Computed values

Compound & Symmetry & Method & Stiffness matrix element C$_{44}$ [GPa] & Stiffness matrix element C$_{55}$ [GPa] & Stiffness matrix element C$_{66}$ [GPa] & Stiffness matrix element C$_{15}$ [GPa] & Stiffness matrix element C$_{25}$ [GPa] & Stiffness matrix element C$_{35}$ [GPa] \\
\hline
CrAu$_{5}$ & C2/m & DFT-r2SCAN & 33.6 & 21.2 & 36.5 & 11.1 & -7.1 & -9.0 \\